First-principles data

| Compound | Space group | Case | Theory | Remark | Result |
|---|---|---|---|---|---|
| interstitially incorporated Cu in amorphous TeO$_2$ | - | defect charge 0, energetically preferred site of each cell, arithmetic mean over cells | r2SCAN | a learned potential made the glass | Bader charge on the Cu atom 0.90 e; total magnetic moment 1 Bohr magnetons |
| monoclinic gallium oxide | - | Li$_\text{Ga}$, 4i Wyckoff site, 4 O neighbours, mean distance 1.85 Å | r2SCAN with HSE06 band edges | a further charge may be stable | most positive stable charge state 0.00 e |
| COOH(a) → CO$_2$(a) + H(a) on the Si-terminated (112) face of the tetragonal polymorph of WSi$_2$ | - | - | harmonic transition-state theory on RPBE//rev-vdW-DF2 | - | log10 of the forward rate constant in s⁻¹ at 200 °C 12.7; log10 of the forward rate constant in s⁻¹ at 300 °C 12.8; log10 of the forward rate constant in s⁻¹ at 400 °C 12.9; log10 of the reverse rate constant in s⁻¹ at 300 °C, per site at unit coverages 4.6 |
| monoclinic zirconia | P2$_1$/c | N$_\text{O}$, ground-state configuration in each charge state | DD-r2SCAN | not checked against measurements | ΔV$_{rel}$ (q = +4, E$_F$ = E$_V$) 8.5 Å³; relaxation volume of the defect with charge +4, electron chemical potential at the CBM 9.7 Å³ |
| the aqueous equilibrium [Co(H2O)6]³⁺ + NH3 ⇌ [Co(NH3)(H2O)5]³⁺ + H2O | - | - | r2SCAN-D4/SMD//B3LYP-D4 with 12 explicit outer waters | the same calculation in ωB97M-V/SMD missed its lab check; the method's mean absolute error on like measurements is 1.9 log units | log10 of the association constant at 25 °C 8.4 |
| Mo (110), bare | - | reaction [C4H9S]* + Mo(C6H6)2 → [C4H9S]Mo(C6H6)* + C6H6 at a full inhibitor layer of butanethiol (bound by BuSH → C4H9S* + ½ H2; 5.9 per nm²), 1.54 nm² of surface per supercell | rev-vdW-DF2//r2SCAN+rVV10 | not checked against measurements; a structure isn't fully relaxed; from a constrained structure, not a true saddle | saddle-point energy relative to the isolated reactants 6.77 eV; activation barrier from the adsorbed state 7.02 eV |
| gas-phase DEA reaction CF$_2$Cl + e⁻ → CF$_2$ + Cl⁻ | - | - | r2SCAN-D4//ωB97X-D3(BJ) | not checked against measurements | thermodynamic energy threshold E$_{thr}$ at 0 K -1.11 eV |
| W | Im-3m | free-standing 1.12 nm thick (110) film, 5 atomic layers, 300 K, current along [1-1-1] | PBEsol on rescaled r2SCAN geometries | not checked against measurements | conductance per unit width in the ballistic limit 17.7 G₀/nm; ballistic conductance per unit area 1.23 ×10¹⁵ S/m²; ballistic conductance per unit area relative to bulk 1.29; σ/σ$_{bulk}$ (same constant τ) 1.00 |
| β-Si3N4(0001) with 6.0 OH and 6.0 NH per nm² | - | tetrakis(dimethylamido)hafnium adsorbed, 1.50 nm² cell | transition-state theory on optB88-vdW//r2SCAN+rVV10 | not checked against measurements; the slab has a lower form | activation energy for molecular desorption from the Arrhenius equation at 250 °C 1.09 eV; log10[k$_{des}$,mol (s⁻¹)] at 150 °C 7.6; log10[k$_{des}$,mol (s⁻¹)] at 250 °C 10.1; log10[k$_{des}$,mol (s⁻¹)] at 350 °C 11.8; log10[k$_{des}$,mol (s⁻¹)] at 450 °C 13.0 |
| methylated amorphous SiO2 (a model of SiOCH), with 2.8 Si-CH3 and 1.4 OH per nm² | - | reaction C5HF6O2* + H2 → Hhfac + H* at a full inhibitor layer of hexafluoroacetylacetone (enol) (bound by Hhfac + OH* → C5HO2F6* + H2O; 0.7 per nm²), 1.45 nm² cell, gas at 10 Pa | transition-state theory on r2SCAN+rVV10 | this method missed its lab check on layers' densities and losses; one patch of a glass that a learned potential made; the slab may have a lower form | Arrhenius activation energy of the surface reaction starting from the adsorbed state at 250 °C 1.71 eV; log10 of the attempt frequency for reaction from the adsorbed state in s⁻¹ at 250 °C 8.8; log10(k/s⁻¹) from the adsorbed state at 250 °C -7.7; log10 of the reverse rate constant in s⁻¹ at 250 °C 0.2; k$_B$ T² d ln k$_{des}$/dT for the gaseous product at 250 °C 0.50 eV; log10 of the frequency factor for desorption of the gaseous product in s⁻¹ at 250 °C 17.8 |
| Na_Ta substitutional defect in amorphous Ru$_{50}$Ta$_{50}$ | - | averaged over sites | PBEsol on r2SCAN geometries | the same calculation in r2SCAN missed its lab check; a learned potential made the glass; some hops differ from the host atom's; only 1 site gave a value; sites were chosen for an easy hop of the host's atom | vacancy-hop activation energy relative to Ta self-diffusion (migration barrier difference minus binding energy) -0.95 eV |
| bare CoSi2(111), ending in a Si-Co-Si trilayer | - | surface Co atom (bonded to 7 Si, and to C of the adsorbate; 0.4 Å below the adsorbate-free surface's top heavy atom) beside reacted CF3COOH (split into OH (on Co and Si) and C2F3O (on Co and Si)), coverage 0.91 per nm² | r2SCAN on r2SCAN+rVV10 geometries | other products may be lower | Bader charge on Co in the ground state -0.81 e; Co Bader charge (core-hole state, incl. hole charge) -0.61 e |
| pristine W(110) compared with an amorphous Si$_3$N$_4$ surface carrying 4.3 NH$_2$ and 4.3 NH groups per nm² | - | initial uptake of trichloro(cyclopentadienyl)hafnium after the inhibitor bis(dimethylamino)dimethylsilane (100 Pa; a full layer wherever it stays), under 10 Pa of precursor | transition-state theory on r2SCAN+rVV10 (no better than guessing on published processes) | this method missed its lab check on sticking probabilities; first steps on ideal surfaces, not a film's selectivity; one patch of a glass that a learned potential made; the limits are for a further step that takes 1 s or no time; the slab has a lower form; this approach missed its lab check on selectivity; uptake on W(110) may be too high | lower bound on log10 of the ratio of uptake rates, W(110) to Si$_3$N$_4$, at 150 °C -15.2; log10(uptake rate on W(110) / uptake rate on Si$_3$N$_4$) at 150 °C, upper limit -14.2 |
| decomposition of surface-bound CCN to surface-bound C2 and nitrogen adatom on Ir(211) | - | - | RPBE//rev-vdW-DF2 | not checked against measurements | reaction energy at infinite separation of the adsorbed species -0.75 eV |
| an isolated pair of neutral Ag and Cs atoms | - | lowest electronic state found, head-on collision, by centre-of-mass energy | scalar-relativistic Hartree-Fock | not checked against measurements | r$_{min}$ at 1 eV 2.564 Å; r$_{min}$ at 3 eV 2.238 Å; r$_{min}$ at 10 eV 1.863 Å; r$_{min}$ at 30 eV 1.553 Å; r$_{min}$ at 100 eV 1.247 Å; r$_{min}$ at 300 eV 0.998 Å |
| amorphous In-Ga-Zn-O (In:Ga:Zn = 1:2:1) | - | O atom (bonded to 3 Ga; 3.87 Å from the defect) at an O vacancy holding one H (charge -1; as H on metal; the missing O was bonded to 3 Ga; nearest metals In at 1.6 Å, Zn at 1.7 Å, In at 2.6 Å, Ga at 2.7 Å and Zn at 3.9 Å) | r2SCAN | such values missed their lab check; a learned potential made the glass; metals trap two of the electrons, and in HSE06 such forms are almost never as stable as charge +1 | NQCC C_Q for ¹⁷O 6.12 MHz; EFG asymmetry parameter η 0.57 |
| LaAu | Cmcm | r2SCAN structure, axes a < c < b | HSE06 | - | Sharvin conductance per unit area through the (001) plane 0.383 ×10¹⁵ S/m²; Sharvin conductance per unit area through the (100) plane 0.434 ×10¹⁵ S/m²; Sharvin conductance per unit area through the (010) plane 0.413 ×10¹⁵ S/m²; Sharvin conductance per unit area through the (110) plane 0.442 ×10¹⁵ S/m²; Sharvin conductance per unit area through the (101) plane 0.446 ×10¹⁵ S/m²; Sharvin conductance per unit area through the (011) plane 0.387 ×10¹⁵ S/m² |
| gas-phase dissociative electron attachment e⁻ + HfCl3(OiPr) → HfCl2(OiPr) + Cl⁻ | - | - | B2GP-PLYP-D3(BJ)//ωB97X-D3(BJ) | not checked against measurements | thermodynamic energy threshold E$_{thr}$ at 0 K 1.83 eV |
| otherwise H-covered Ge(001)-2×1 | - | reaction H* + Cl* → HCl(g) (recombinative desorption) at the two atoms of one dimer (Ge-H and Sn-Cl), 2.56 nm² cell | RPBE//r2SCAN+rVV10 | not checked against measurements | reaction energy to the separated products 1.29 eV; reaction energy with products still adsorbed 1.33 eV; energy cost of desorbing the gaseous product from the surface -0.05 eV |
| H-terminated Si(100)-(2×1) (one H per dimer atom) | - | etch step (*Si)2(*SiH)SnF + HF(g) → (*Si)2SnF2 + *SiH2 (HF breaking the Sn-Si dimer bond; Sn in place of the reacting Si atom), simulation box with 1.18 nm² in-plane area | transition-state theory on RPBE//r2SCAN+rVV10 | r2SCAN+rVV10 missed its lab check on barriers | log base 10 of the number of barrier crossings per second per open site from the gas at 25 °C and 1 Torr -13.6; log base 10 of the number of barrier crossings per second per open site from the gas at 250 °C and 1 Torr -6.4; log base 10 of the number of barrier crossings per second per open site from the gas at 600 °C and 1 Torr -2.5; log10 of the rate constant in s⁻¹ for reaction from the adsorbed state at 25 °C -7.1; log10 of the rate constant in s⁻¹ for reaction from the adsorbed state at 250 °C 1.6 |
| amorphous ternary oxide containing indium and zinc in a mole ratio of 1 to 3 | - | Zn atom (bonded to 4 O; 3.55 Å from the defect) at an O vacancy (charge 0; the missing O was bonded to 2 In and 2 Zn; nearest metals In at 1.7 Å, Zn at 2.3 Å, In at 2.5 Å, Zn at 2.6 Å and Zn at 3.1 Å) | LAK on r2SCAN geometries | such values missed their lab check; a learned potential made the glass; it may ionize in a larger cell; includes a lasting rearrangement of the glass; the sign means little, as η is near 1 | ⁶⁷Zn NQCC (C_Q) 6.6 MHz |
| YCu$_2$Si$_2$ | I4/mmm | - | r2SCAN+SOC | not checked against measurements | (ħω_p,a)² 25.6 eV²; c-axis Drude plasma energy squared 25.5 eV² |
| gas-phase ligand-exchange reaction Ta(CH$_3$)$_3$Cl$_2$ + Si$_2$H$_6$ → TaH(CH$_3$)$_3$Cl + SiH$_3$SiH$_2$Cl | - | - | PW6B95-D3(BJ)//ωB97X-D3(BJ) | not checked against measurements; the saddle lies below the separated products | activation enthalpy at 298 K relative to the separated reactants on the singlet surface 97.7 kJ/mol |
| tungsten trioxide (WO$_3$) | P2$_1$/c | As$_\text{i}$ | HSE06 | a lower state may be missing; a further charge may be stable; this method missed its lab check | most positive stable charge state 3 e; lowest value of q among the stable charge states 0.00 e |
| CHF$_3$ adsorption complex on hydroxylated m-HfO$_2$($\bar{1}$11) (2.3 terminal OH/nm², 2.3 bridging OH/nm², 2.3 H$_2$O/nm²) | - | molecularly adsorbed at 0.76 per nm² | ωB97M-V//r2SCAN+rVV10 | not checked against measurements | adsorption energy E$_{ads}$ (negative = exothermic) -0.58 eV |
| 8-layer stack of H-MoTe2 in AbA BcB CaC AbA BcB CaC AbA BcB stacking | - | registry given bottom first, anions in caps | HSE06-D3(BJ) on r2SCAN+rVV10 geometries | not checked against measurements | electrostatic potential jump from the vacuum below to the vacuum above -367.0 mV; OOP 2D polarization (positive when pointing up) -3.249 pC/m |
| fluorinated ($\bar{1}$11)-oriented slab of monoclinic ZrO$_2$ with 18.0 × 10¹⁴ fluorine atoms per cm² | - | reaction Zr* + 4 F* + 3 Hhfac(g) → Zr vacancy + ZrF(hfac)3(g) + 3 HF(g) at a top Zr atom (originally bonded to already come out onto the surface, 6.4 Å from its site, and has 6 F), reconstructed surface, 1.33 nm² cell | rev-vdW-DF2//r2SCAN+rVV10 | r2SCAN+rVV10 missed its lab check on which materials etch; the surface has many rebuilt forms, and lower ones may exist; the surface is metastable, as it has a lower form | net reaction energy per atom removed 1.82 eV |
| boron nitride (BN) | F$\bar{4}$3m | C$_\text{B}$, q = +1 | PBEsol | - | C self-force constant (same in all directions) 39.2 eV/Å² |
| step with initial state CO* and final state C* + O* on Ru (0001) | - | - | harmonic transition-state theory on RPBE//rev-vdW-DF2 | - | log10 of the forward rate constant in s⁻¹ at 200 °C -12.9; log10 of the forward rate constant in s⁻¹ at 300 °C -8.5; log10 of the forward rate constant in s⁻¹ at 400 °C -5.4; log10 of the reverse rate constant in s⁻¹ at 300 °C, per site at unit coverages -5.5; log10 of the reactive uptake coefficient per gas-surface collision at T = 300 °C -10.1 |
| gamma-SrRh$_2$As$_2$ | - | r2SCAN-relaxed structure | HSE06 | - | Sharvin conductance per unit area through the (001) plane 0.469 ×10¹⁵ S/m²; Sharvin conductance per unit area through the (100) plane 0.419 ×10¹⁵ S/m²; Sharvin conductance per unit area through the (110) plane 0.425 ×10¹⁵ S/m²; Sharvin conductance per unit area through the (101) plane 0.436 ×10¹⁵ S/m²; Sharvin conductance per unit area through the (111) plane 0.436 ×10¹⁵ S/m² |
| amorphous InGaZnO$_4$ | - | O atom (of a hydroxyl; neighbours Ga at 1.88 Å (which has 4 O), Ga at 2.06 Å (6 O), In at 2.57 Å (6 O); H at 1.015 Å; 1.01 Å from the defect) at interstitial H (charge -1; as a hydroxyl; nearest metals Ga at 2.4 Å, Ga at 2.5 Å, Ga at 2.7 Å, In at 2.8 Å and Ga at 2.9 Å) | r2SCAN ΔSCF | a learned potential made the glass; it may ionize in a larger cell; metals trap two of the electrons, and in HSE06 such forms are almost never as stable as charge +1; without the cell's charged background, about 0.2 eV higher per unit of positive charge | O 1s core-level shift (CLS) from the mean O binding energy in the pristine film 1.34 eV |
| one Rh atom on free-standing pristine monolayer 1T-ZrS2 | - | where it lands, in a periodic sheet of 48 atoms | r2SCAN+rVV10 | - | HOMO energy relative to the vacuum level on the atom's side -5.87 eV; lowest unoccupied level relative to vacuum on the atom side -5.53 eV |